First-principles data

With HSE06, we obtain for interstitial Au in Al7BN8 (space group Cm) (an ordered alloy) (remark: a lower state may be missing; the carriers may be the host's own; a charge may not be stable; this method missed its lab check) a q_min (lowest stable charge state) of -3 e.